DFT results

Mo substituting for W in an isolated 2H-WS₂ monolayer biaxially compressed by 2% by r2SCAN+rVV10 (remark: not checked against measurements) => formation energy when neutral (from bcc Mo and bcc W) -0.24 eV